{"formula": "non-crystalline InGaZnO4", "case": "O atom (bonded to 2 In and 2 Zn at 1.95 to 2.21 Å), defect-free, quenched sample 3", "xc": "HSE06 on r2SCAN geometries", "remark": "such values missed their lab check; a learned potential made the glass", "¹⁷O quadrupolar coupling constant C_Q [MHz]": -3.56}